First-principles data

A 2D slab of SnNiTiS3 (P21/m, #11) (3-layer slab) was studied in r2SCAN, where its computed energy gap equals 0.00 eV.